Ba₃ZnNb₂O₉ (P3̄m1, No. 164)
functional: r²SCAN with HSE06 band edges
Fermi-level limit for hole doping measured upward from the top of the valence band: 1.81 eV

AgAlGe2O6 (C2/c)
functional: r²SCAN with HSE06 band edges
remark: only lower bounds
Fermi-level limit for hole doping measured upward from the top of the valence band: 0.69 eV

LiNbO2 (R3m)
functional: r²SCAN with HSE06 band edges
Fermi-level limit for hole doping measured upward from the top of the valence band: -0.82 eV
n-type pinning energy below the conduction band minimum: 0.45 eV

GaNbO₄ (C2/m, No. 12)
functional: r²SCAN with HSE06 band edges
remark: only lower bounds
Fermi-level limit for hole doping measured upward from the top of the valence band: 2.33 eV
n-type pinning energy below the conduction band minimum: 0.16 eV